Simulation summary

Task: estimate the r2SCAN+rVV10 result for CsRb3K4Br8 (R-3m, No. 166).
Answer: electron DOS mass m_de 0.38 m0, effective density of states for electrons at T = 300 K 5.9e+18 cm^-3, energy difference between the first and second conduction bands 0.92 eV, m_h* 3.6 m0, effective hole mass for density of states calculations 5.6 m0 and VB effective density of states at 300 K 3.4e+20 cm^-3

Task: estimate the r2SCAN+U result for KCo(SO4)2 (C2/m, No. 12).
Answer: electron DOS mass m_de 8.6 m0, effective density of states for electrons at T = 300 K 6.4e+20 cm^-3, energy offset of the next same-spin conduction band 0.26 eV, m_h* 5.5 m0, effective hole mass for density of states calculations 7.8 m0 and VB effective density of states at 300 K 5.4e+20 cm^-3